Substitutional Li on the Ag site in Al6Ag in R-3m (1 out of 4) was studied in LDA (remark: doubtful: it includes the strain energy of another functional's geometry), where its substitutional energy equals -0.38 eV. Within vdW-DF3-opt1, a (1 0 0) slab of AuCs3Ge4 in Pmmn (thickness t = 17.8 Å) is found to have an ionization energy of 2.70 eV. Within r2SCAN+SOC, TaAs2 in I4/mmm is found to have a density of states N(E) averaged over approximately E_F ± 0.2 eV of 0.429 states/eV per atom and a Fermi velocity averaged over the Fermi surface of 9.051 10⁵ m/s. Within SOGGA11, substitutional Ag on the Ge site (site 2 of 2) in HfGe3O8 in P2/m (1 out of 12) (remark: doubtful: it includes the strain energy of another functional's geometry) is found to have a substitutional energy of 6.75 eV. InMoO4 in P21/c was studied in BLYP, where its computed energy gap equals 0.00 eV. Substitutional Hg on the Al site in AlAgZr in P63/mmc (1 out of 12) was studied in r2SCAN+SOC, where its density of states N(E) averaged over approximately E_F ± 0.4 eV equals 0.679 states/eV per atom. Within HSE12s, a (110)-oriented film of ZnCoMn2 (thickness ≈ 8 Å) is found to have a computed energy gap of 0.00 eV. Within r2SCAN, the (11-20) surface of LaYBi2 in R-3m (6.8 Å film) is found to have a density of states N(E) averaged over approximately E_F ± 0.2 eV of 0.397 states/eV per atom. SnGeZrF8 in Cm was studied in r2SCAN+rVV10 (remark: doubtful: it includes the strain energy of another functional's geometry), where its mixing enthalpy with respect to C2/m Ge2ZrF8 and C2/m Sn2ZrF8 equals -3.387 meV/atom. Within HSE06, Rh3Ni3Cu2Al8 in P4/mmm is found to have a density of states N(E) averaged over approximately E_F ± 0.4 eV of 0.277 states/eV per atom. A (0 1 0) slab of double perovskite CoCa2TeO6 (thickness t = 8.4 Å) was studied in WC (remark: doubtful: it includes the strain energy of another functional's geometry), where its E_surf equals 0.84 J m⁻². A sheet of YHBrI in P63mc (4 layers) was studied in HSE06+D3 (remark: doubtful), where its ionization energy equals 6.10 eV. Within r2SCAN, Zr substituting for Ti in ScTiNi4Al2 in P4/mmm (1 in 4) is found to have a substitutional energy of 0.23 eV. An atomically thin sheet of CuP2BiSe6 in R-3 (1 layer thick) was studied in r2SCAN+D3(BJ), where its effective mass of electrons equals 0.18 m_0. Within HSE12, a (0 0 1) slab of Ni2Ir in I4/mmm (thickness t = 5.1 Å) is found to have a computed energy gap of 0.00 eV. Co2RuMo3Si3 in P3m1 was studied in SOGGA, where its density of states N(E) averaged over approximately E_F ± 0.2 eV equals 0.662 states/eV per atom.